DFT results

CuZnP2O7 in C2 | HSE06 | maximum local spin moment 0.802 μB
PbLaFeSnO$_6$ in Pc | MS0 (remark: not the ground state) | maximum local spin moment 4.138 μB
La$_2$MnZnAs$_2$S$_2$ in P$\bar{4}$m2 | MVS | maximum local spin moment 4.131 μB
TiVO$_4$ (titanium vanadium oxide) in Pmc2$_1$ | HSE06 | maximum local spin moment 0.838 μB
Cu$_2$Cr$_3$TaS$_8$ (copper chromium tantalum sulfide) in R$\bar{3}$m, 120-degree spin ordering | r²SCAN | maximum local spin moment 2.673 μB | total energy with respect to the solution started from parallel spins 20.58 meV per Cr atom
intermetallic Mn$_3$Fe$_7$Co$_2$Pd$_2$ in P4mm | PBEsol (remark: doubtful: the cells may be in different spin or electronic states, so their differences needn't come from the stated change) | maximum local spin moment 2.636 μB
V$_4$CdO$_{10}$ (vanadium cadmium oxide) in Amm2, under uniaxial strain of -0.75% in the [001] direction | HSE06 | maximum local spin moment 0.776 μB
MnRe$_2$O$_8$ (manganese rhenium oxide) in P$\bar{3}$m1, +1.5% (0001) biaxial strain, out-of-plane dimension fixed | rVV10 (remark: not the ground state) | maximum local spin moment 4.194 μB | energy relative to the unstrained structure 2.248 meV/atom | mean biaxial stress (tension positive) 1.422 GPa
intermetallic Gd$_2$Cr$_{15}$Fe$_2$ in R$\bar{3}$m | PBE+U | maximum local spin moment 6.930 μB
NbVF6 in I4/mmm | r²SCAN | maximum local spin moment 2.475 μB
SrMnTeO$_6$ in P312 | DD-r2SCANH | maximum local spin moment 2.782 μB
Sr$_2$NiO$_2$Br$_2$ in I4/mmm, ferromagnetic order | HSE06+D3(BJ) (remark: doubtful: the run may have ended in a false, metastable or unconverged electronic or spin state) | maximum local spin moment 0.002 μB
C$_{16}$H$_{28}$CuN$_2$O$_2$ in C2/c, -0.75% equibiaxial strain in (100) | vdW-DF-cx | maximum local spin moment 0.496 μB
CuF$_3$ (copper fluoride) in C2/m, [010]–[001] shear strain: +4.5% | SOGGA11-X | maximum local spin moment 1.270 μB
Ca$_2$CoI$_6$ (calcium cobalt iodide) in P$\bar{3}$1m, under an applied pressure of 1 GPa | MVS | maximum local spin moment 2.595 μB
C$_6$H$_6$Cl$_6$FeO$_9$Ru$_2$ in P$\bar{1}$, under an applied pressure of 0.5 GPa | optB88-vdW | maximum local spin moment 3.523 μB
La$_2$FeCoO$_6$ (lanthanum iron cobalt oxide) in R$\bar{3}$, -2.25% [0001] uniaxial strain, lateral dimensions fixed | B3PW91 | maximum local spin moment 4.063 μB
alpha-O, under an applied pressure of 4.5 GPa | r2SCAN+D3(BJ) | maximum local spin moment 0.658 μB
Ba$_2$MnP$_2$O$_8$ in C2/m, +1.6% (001) biaxial strain, out-of-plane dimension fixed | GAM | maximum local spin moment 4.548 μB
Mg$_4$HfZrFe$_2$Rh$_8$ in I4/mmm | MS-B86bl | maximum local spin moment 3.356 μB
Ag2AlFeCl6I2 in P1, spins ferromagnetic | LDA | maximum local spin moment 3.696 μB
Rb$_3$NiO$_2$ (rubidium nickel oxide) in P4$_2$/mnm, ferromagnetic order | HSE06 | maximum local spin moment 0.945 μB
CrPd6Zn in P4/mmm, spins up-up-down | BEEF-vdW | maximum local spin moment 2.733 μB
CsScMnI$_6$ (cesium scandium manganese iodide) in P312 | LDA | maximum local spin moment 4.214 μB
Cu$_2$Co$_2$TeO$_6$ in C2/m | OFR2 | maximum local spin moment 2.589 μB
CrAsS$_4$ in C2/m, initial structure: C2 | PBEsol+SOC | maximum local spin moment 2.766 μB | largest magnitude of the atomic orbital moment μ$_L$ 0.021 μB
Fe$_6$Al$_2$O (iron aluminum oxide) in Fm$\bar{3}$m, 120-degree spin ordering | SOGGA | maximum local spin moment 0.958 μB | ΔE vs. the FM-start solution 39.21 meV per Fe atom
MoBr4 in C2/m, +1.6% uniaxial strain along [001], other dimensions held | HSE06 | maximum local spin moment 0.963 μB
SrFe$_2$O$_6$ (strontium iron oxide) in P$\bar{3}$1m | PBEsol (remark: not the ground state) | maximum local spin moment 2.266 μB
H4MnSb3NS6 in R3, on the lattice of H4MnAs3NS6 | HISS | maximum local spin moment 4.587 μB
BaSrCo$_4$O$_8$ (barium strontium cobalt oxide) in P$\bar{3}$, under uniaxial strain of -1.5% in the [0001] direction | PBEsol | maximum local spin moment 2.042 μB | energy relative to the unstrained structure 1.053 meV/atom | stress along the uniaxial loading direction (positive for tension) -1.532 GPa
V$_2$MoSe$_6$ (vanadium molybdenum selenide) in P$\bar{6}$m2, under uniaxial strain of +2% in the [11$\bar{2}$0] direction | SOGGA | maximum local spin moment 0.834 μB